Computed values

bixbyite diindium trioxide (No. 206), Na replacing In, on the In site with 6 O neighbours at a mean 2.19 Å, net spin 1 μB at charge +1 and 0 μB at charge 0 | DD-r2SCAN (remark: the same atoms are lower as another defect; such values missed their lab check) | Eem for electron capture at q = +1 (vertical, if radiative): 1.26 eV | vertical optical transition energy for electron ionization at q = 0: 3.27 eV